| crystal | symmetry | theory | remark | net spin moment [μB per atom] |
|---|---|---|---|---|
| Cs4Ti4Ge3O16 | #160 | r²SCAN+rVV10 | - | 0.0 |
| Tl2HgGaTe5 | Imm2 | r²SCAN+rVV10 | - | 0.0 |
| LiSbS2 | #43 | r²SCAN+rVV10 | - | 0.0 |
| Heusler Ru2TaGa | #225 | DFT-PBEsol | - | 0.0 |
| sodium calcium palladium hydride (NaCaPd2H4) | #123 | DFT-r2SCAN | - | 0.0 |
| CsBr2F | #10 | DFT-r2SCAN | - | 0.0 |
| lanthanum tin carbide (La9Sn3C2) | #164 | DFT-PBEsol | the magnetic order is undecided | 0.1 |
| rhombohedral FeF3 | R-3c | r²SCAN+U | - | 0.0 |
| samarium bismuth niobium oxide (SmBiNb2O8) | #5 | DFT-r2SCAN | 4f moments left out | 0.0 |
| SnNb2Se4 | R-3m | r²SCAN+rVV10 | the magnetic order is undecided | 0.0 |
| TlPbTe2Cl2 | #63 | r²SCAN+rVV10 | - | 0.0 |
| LiCaHg | P-6m2 | DFT-r2SCAN | - | 0.0 |
| Heusler LuNi2Sn | #225 | DFT-r2SCAN | - | 0.0 |
| calcium platinum oxide (Ca2PtO4) | #65 | DFT-r2SCAN | - | 0.0 |
| Ga2Si4O11 | P-1 | DFT-r2SCAN | - | 0.0 |
| calcium beryllium carbide (CaBeC) | #131 | r²SCAN+rVV10 | - | 0.0 |
| Li-Mg-Cd-In compound LiMgCdIn | #216 | DFT-r2SCAN | - | 0.0 |
| potassium actinium tin oxide (KAcSn2O6) | #121 | DFT-r2SCAN | - | 0.0 |
| lithium strontium bromide (LiSrBr3) | #161 | DFT-r2SCAN | - | 0.0 |
| Ge3Ir2Te3 | R-3 | r²SCAN+D4 | - | 0.0 |
| lanthanum indium telluride (LaInTe2) | #166 | r²SCAN+rVV10 | - | 0.0 |
| cesium tetrafluorobromate | #140 | DFT-HSE06 | - | 0.0 |
| Cu2SiS3 | Cmc21 | DFT-HSE06 | - | 0.0 |
| Ba2SnS3F2 | #62 | DFT-r2SCAN | - | 0.0 |
| sodium lithium niobium sulfide (NaLi2NbS4) | #121 | DFT-r2SCAN | - | 0.0 |
| Zr2P3Se | #99 | r²SCAN+rVV10 | - | 0.0 |
| cesium rubidium bismuth fluoride (Cs2RbBiF6) | #225 | DFT-r2SCAN | - | 0.0 |
| Na6MgCH4I8 | #216 | DFT-r2SCAN | - | 0.0 |
| metaboric acid | #5 | DFT-r2SCAN | - | 0.0 |
| Ag-Bi compound AgBi2 | #140 | r²SCAN+rVV10 | - | 0.0 |
| Li-Rh-Pd-Bi compound LiRhPd2Bi2 | #156 | DFT-PBE | - | 0.0 |
| SnGe2Te3 | #156 | r²SCAN+rVV10 | - | 0.0 |